{"formula": "CdNbPt2", "sg": "P4/mmm", "xc": "SevenNet-0 (machine-learned potential)", "formation energy [eV atom⁻¹]": -0.48}
{"formula": "YScPdZn", "sg": "Amm2", "xc": "PET-OMat-S (machine-learned potential)", "formation energy [eV atom⁻¹]": -0.59}
{"formula": "BeCdSSe", "sg": "Pmc2_1", "xc": "MS0", "formation energy [eV atom⁻¹]": -0.81}
{"formula": "SrGaAlS4", "sg": "P4/nbm", "xc": "hybrid DFT (HSE06)", "formation energy [eV atom⁻¹]": -1.47}